First-principles data

amorphous SiO₂ with 4.1 OH/nm², bis(cyclopentadienyl)dimethylhafnium adsorbed on a full inhibitor layer of acetic acid (bound by AcOH + OH* → C2H3O2* + H2O; 3.4 per nm²), less one molecule per cell,, 1.45 nm² surface unit cell
functional: transition-state theory on rev-vdW-DF2//r²SCAN+rVV10
remark: not checked against measurements; one patch of a glass that a learned potential made; the slab has a lower form; with estimated vibrations
E_a(molecular desorption, 250 °C) in the Arrhenius rate law: 0.58 eV
log10(k_des/s⁻¹) for molecular desorption at 150 °C: 10.9
log10(k_des/s⁻¹) for molecular desorption at 250 °C: 12.2
log10(k_des/s⁻¹) for molecular desorption at 350 °C: 13.1